We ran r2SCAN+rVV10 on r2SCAN geometries on a single interstitial Cu atom in a-HfSiO$_4$ (mean over cells' lowest sites) (remark: not checked against measurements; a learned potential made the glass) and found that its transition level above valence band (+2/+1) is 1.19 eV.
We ran ωB97M-V//r2SCAN+rVV10 on SF$_4$ on clean α-Al$_2$O$_3$(0001) (coverage 0.73 per nm², intact) (remark: not checked against measurements; partly dissociated, with a bond stretched by over 18%; at best metastable, as a reacted form is lower in r2SCAN+rVV10) and found that its adsorption energy (negative if bound) is -1.68 eV.
When the reaction Cu(P(CH3)3)(Cp)* + O* → Cu(cyclo[CCHCHCHCH])(P(CH3)3)* + OH* on Cu(111) is calculated with harmonic transition-state theory on optB88-vdW//rev-vdW-DF2 (remark: the same calculation in rev-vdW-DF2 missed its lab check on barriers), the log10 of the backward rate constant in s⁻¹ (300 °C, per site at unit coverages) is 3.1.
We ran optB88-vdW//r2SCAN+rVV10 on the reaction Ru(tmm)(CO)3 → Ru(tmm)(CO)2* + CO (Ru(tmm)(CO)3 = tricarbonyl(trimethylenemethane)ruthenium) at a full inhibitor layer of butanoic acid (bound by nPrCOOH + NH2* → C4H7O2* + NH3; 4.3 per nm²), less one molecule per cell, on a-Si$_3$N$_4$ with 4.3 NH$_2$/nm² and 4.3 NH/nm² (1.16 nm² cell) (remark: not checked against measurements; its edge-sharing tetrahedra may be unusually reactive; one patch of a glass that a learned potential made; the slab has a lower form) and found that its transition-state energy (relative to the separated reactants) is 1.34 eV, its activation barrier (from the adsorbed state) is 2.11 eV, its shift of the transition-state energy by the inhibitor (inhibited less uninhibited surface, each at its best site) is 0.63 eV, its reaction energy (from the separated reactants to the adsorbed products) is 0.69 eV and its reaction energy (from the separated reactants to the separated products) is 0.81 eV.
When thermal-mode ALD of CoSi$_2$, step 1 CoCl$_2$, step 2 SiH$_3$CH$_3$, on the Si-terminated CoSi$_2$(111) growth surface (doses: 10 Pa for 2 s then 100 Pa for 10 s, with 5 s purges) is calculated with a mean-field microkinetic model on RPBE//rev-vdW-DF2 (worse than guessing on published processes) (remark: this model missed its lab check; growth from the precursor alone may be false; some by-products' volatility is assumed; saturation is unsure, as dense layers rebuild the surface; no growth of CoSi2, with solid C favoured; that may be false, as this functional puts deposition too far uphill; not yet steady), the net Co growth per cycle (300 °C) is 0.094 atoms/nm² and the net Si growth per cycle (300 °C) is 0.00 atoms/nm².
We ran PBEsol + Boltzmann transport with a constant mean free path on LuRuB4 [Pbam] (r2SCAN structure, axes c < a < b) (remark: not checked against measurements) and found that its transverse orbital magnetoresistance Δρ/ρ (averaged over three axes, with field times mean free path at 100 T nm) is 1.5 %, its transverse orbital magnetoresistance Δρ/ρ (averaged over three axes, with field times mean free path at 1000 T nm) is 42 %, its longitudinal orbital magnetoresistance Δρ/ρ (averaged over three axes, with field times mean free path at 100 T nm) is 0.44 % and its longitudinal orbital magnetoresistance Δρ/ρ (averaged over three axes, with field times mean free path at 1000 T nm) is 8.9 %.
We ran CCSD(T)//ωB97X-D3(BJ) on the formation of the Al(NH2)2⁺/Cl⁻ ion pair in electron collisions with free AlCl(NH2)2 molecules (remark: not checked against measurements) and found that its thermochemical threshold energy at 0 K is 8.37 eV.
We ran PBEsol ΔSCF on r2SCAN+rVV10 geometries on a surface Ni atom (bonded to 6 Si; 2.0 Å below the surface's top heavy atom; one of 4 alike) of NiSi(010) (clean surface, Pnma indexing, b = shortest axis) (remark: its lab check passed, but had no case like this; the thin slab distorts; the surface is metastable, as it has a lower form; its calibration, in a metal, may not carry over) and found that its core-level Ni 2p3/2 binding energy (from the Fermi level, calibrated to one measured line) is 853.50 eV.
We ran rev-vdW-DF2//PBE0-D3(BJ) on the gas-phase reaction IrF3 → IrF2 + F (remark: not checked against measurements) and found that its reaction enthalpy at 298 K is 362.4 kJ/mol.
We ran PW6B95-D3(BJ)//ωB97X-D3(BJ) on the gas-phase protolysis Ru(EtCp)2 + CH3OH → Ru(CH3O)(EtCp) + EtCpH (EtCpH: 1-ethylcyclopentadiene) (remark: the same calculation in ωB97M-V missed its lab check on activation energies; the saddle lies below the separated products) and found that its activation enthalpy at 298 K (from separated reactants, singlet path) is 194.7 kJ/mol.
When the gas-phase ion-pair formation e⁻ + Ir(C4H6) → Ir⁻ + 1,3-C4H6⁺ + e⁻ (ligand: butadiene) is calculated with B2GP-PLYP-D3(BJ)//ωB97X-D3(BJ) (remark: not checked against measurements), the thermochemical threshold energy at 0 K is 9.67 eV.
We ran rev-vdW-DF2 on SiBr$_2$Cl adsorbed on the Si-terminated TaSi$_2$(10$\bar{1}$2) surface (remark: some starts fell apart, so it may be short-lived) and found that its shortest bond from adsorbate Si to surface Ta is 2.58 Å, its shortest bond from adsorbate Br to surface Ta is 2.97 Å, its Cl-Si bond length within the adsorbate is 2.10 Å and its longest Si-Br bond length within the adsorbate is 2.44 Å.
We ran LAK ΔSCF on r2SCAN geometries on an In atom (neighbours O at 2.04, 2.16, 2.16 and 2.24 Å; H at 1.82 Å; nearest metal In at 3.04 Å; 1.66 Å from the defect) at an O vacancy holding one H (charge +1; as H on metal; the missing O was bonded to 2 In and 1 Zn; nearest metals In at 1.7 Å, In at 2.4 Å, Ga at 3.1 Å, Zn at 3.3 Å and In at 3.6 Å) in InGaZnO$_4$ (amorphous, low density, 4.75 g/cm³) (remark: not checked against measurements; a learned potential made the glass; without the cell's charged background, about 0.2 eV higher per unit of positive charge) and found that its core-level In 3d binding-energy shift (relative to its element's mean in the defect-free film) is 0.17 eV.
We ran transition-state theory with Eckart tunneling on r2SCAN-D4//ωB97X-D3(BJ) on the protolytic elimination of HBr from TaBr$_5$ + HCl to form TaBr$_4$Cl in the gas phase (remark: the same calculation in ωB97M-V missed its lab check on rates) and found that its log10 of the rate constant in cm³ molecule⁻¹ s⁻¹ (100 °C, high-pressure limit) is -14.2, its log10 of the rate constant in cm³ molecule⁻¹ s⁻¹ (200 °C, high-pressure limit) is -13.9, its log10 of the rate constant in cm³ molecule⁻¹ s⁻¹ (300 °C, high-pressure limit) is -13.8 and its log10 of the rate constant in cm³ molecule⁻¹ s⁻¹ (400 °C, high-pressure limit) is -13.6.
When the gas-phase dissociative electron attachment e⁻ + SnH3(SMe) → SnH3⁻ + SMe is calculated with CCSD(T)//ωB97X-D3(BJ) (remark: not checked against measurements), the thermochemical threshold energy at 0 K is 1.03 eV.
When an O atom (bonded to 3 In at 2.08 to 2.20 Å) in non-crystalline In$_2$O$_3$ (defect-free, quenched sample 3) is calculated with HSE06 on r2SCAN geometries (remark: such values missed their lab check; a learned potential made the glass), the quadrupole coupling C_Q of ¹⁷O is 5.95 MHz.
When the reaction In-O-H* + Hf(NMe2)4 → In-O-Hf(NMe2)3* + HNMe2 (next cycle's ligand exchange; following O-H* + InMe3 → O-InMe2* + CH4 and then O-InMe2* + H2O → O-InMe(OH)* + CH4 and then O-InMe(OH)* + H2O → O-In(OH)2* + CH4; the grafted In is bonded to one O and one OH of the surface) on hydroxylated α-cristobalite SiO$_2$(101) with 4.9 single silanols per nm² (1.63 nm² cell) is calculated with ωB97M-V//r2SCAN+rVV10 (remark: not checked against measurements), the adsorption energy before reaction (negative if bound) is -2.36 eV, the reaction energy (from the separated reactants to the separated products) is -1.40 eV, the reaction energy (from the separated reactants to the separated products, at the best site found) is -1.70 eV, the reaction energy (from the separated reactants to the adsorbed products, before desorption) is -2.90 eV and the desorption energy of the gaseous product is 1.50 eV.
We ran RPBE//r2SCAN+rVV10 on the reaction SiH2(g) + H* → SiH3* (insertion in a surface bond) at a surface Ge atom next to Si on Si(001)-(2×1):H (2.36 nm² cell) (remark: not checked against measurements; a structure isn't fully relaxed) and found that its reaction energy (from the separated reactants to the product) is -2.59 eV.
When hcp Zr (20$\bar{2}$1)[1$\bar{2}$10] symmetric tilt grain boundary is calculated with r²SCAN (remark: not checked against measurements), the work of cleaving the perfect crystal on the boundary's planes is 3.52 J/m².
We ran r2SCAN+rVV10 on perovskite-phase CaTiO$_3$ with 1 yttrium and 1 tantalum co-substituted for titanium in every 8 formula units (lowest arrangement found, stress-free, space group P1) (remark: not checked against measurements) and found that its mean bond length of Y is 2.181 Å, its shortest bond of Y is 2.167 Å, its effective coordination number of Y is 6, its largest displacement of Y from its ideal site is 0.04 Å and its largest displacement of O from its ideal site is 0.72 Å.
When the reaction La(OCH3)3* + 3 H* (on O) → La vacancy holding 3 H + La(OCH3)3(g) at a top La atom (originally bonded to 6 O) on bare hexagonal La2O3(0001) (1.20 nm² cell) is calculated with rev-vdW-DF2//r2SCAN+rVV10 (remark: not checked against measurements), the desorption energy of the etch product is 4.14 eV.
We ran ωB97M-V//PBE0-D3(BJ) on gaseous Ru(acnac)2 (acnac: 4-methylamino-3-penten-2-onato) and found that its energy of the singlet relative to the triplet is 33.7 kJ/mol.
When a Ga atom (neighbours O at 1.82, 1.84 and 1.86 Å; nearest metal Zn at 2.81 Å; 1.65 Å from the defect) with the most spin in its sphere at an O vacancy (charge +1; the missing O was bonded to 1 In, 1 Ga and 1 Zn; nearest metals Ga at 1.7 Å, In at 2.0 Å, Zn at 2.3 Å, In at 3.2 Å and Zn at 3.4 Å) in amorphous In-Ga-Zn oxide (In:Ga:Zn = 4:2:3) is calculated with r²SCAN (remark: a learned potential made the glass; this form is never the stable one in HSE06), the net s spin on the atom (in its PAW sphere) is 0.057 electrons, the net p spin on the atom (in its PAW sphere) is 0.091 electrons and the net d spin on the atom (in its PAW sphere) is 0.009 electrons.
We ran CCSD(T)//ωB97X-D3(BJ) on the gas-phase dissociative ionization e⁻ + GeH2(NMe2) → GeH(NMe2) + H⁺ + 2 e⁻ (remark: not checked against measurements) and found that its thermochemical threshold energy at 0 K is 15.25 eV.